Within PBE, HfZr3O4S2Te2 in #1 (remark: doubtful: it includes the strain energy of another functional's geometry) is found to have an excess enthalpy over a mechanical mixture of P21 Zr2O2STe and P21 Hf2O2STe of -1.581 meV atom⁻¹.